Calculated properties

- SnCs2Se3 [Cmcm, No. 63]: SCAN (remark: doubtful: it includes the strain energy of another functional's geometry) E_f -1.01 eV per atom
- Al3CuNi2Y3 [P-62m, No. 189]: DFT-HSE06 (remark: doubtful: it includes the strain energy of another functional's geometry) E_f -0.58 eV per atom
- Ti4CN3 [I4/mmm, No. 139]: r2SCAN+rVV10+SOC E_f -1.82 eV per atom
- Au2CuY [P4/mmm, No. 123]: PET-OMAD-S (machine-learned potential) E_f -0.37 eV per atom
- RuNbSi [P4/nmm, No. 129]: DFT-r2SCAN E_f -0.58 eV per atom
- AgMnInTe3 [P1]: DFT-HSE06 E_f -0.51 eV per atom
- SnMgO3 [P21/m, No. 11]: r2SCAN+rVV10 E_f -2.19 eV per atom
- LiH3S2 [C2/m]: r2SCAN-L (remark: doubtful: it includes the strain energy of another functional's geometry) E_f -0.51 eV per atom
- TlLiCu2Br4 [I222]: vdW-DF-C09 E_f -0.92 eV per atom
- CaCoSn [P4/nmm]: DFT-r2SCAN E_f -0.32 eV per atom
- GaIn5Se6 [Cm, No. 8]: r2SCAN+D3(BJ) E_f -0.64 eV per atom
- AlYCO [R-3m, No. 166]: DFT-PBEsol E_f -1.70 eV per atom
- CdLiRbF6 [P312, No. 149]: DFT-PBEsol E_f -1.91 eV per atom
- Ca3Ta2O8 [R-3m]: DFT (LDA) (remark: doubtful: it includes the strain energy of another functional's geometry) E_f -3.23 eV per atom
- Ba2SrPbS4 [P2/m]: MS2 E_f -1.86 eV per atom
- AlAuSe2 [C2/c, No. 15]: PET-OMat-S (machine-learned potential) E_f -0.51 eV per atom